LuZn<sub>3</sub>PAs<sub>2</sub> (space group P-6m2), -1% uniaxial strain along [0001]
functional: LDA
a-axis length: 4.329 Å
lattice constant c: 10.11 Å
calculated density: 5.585 g cm⁻³
mean nearest-neighbor separation: 2.342 Å
smallest first-neighbour distance of lutetium: 2.499 Å
longest Lu bond length in the first coordination shell: 2.499 Å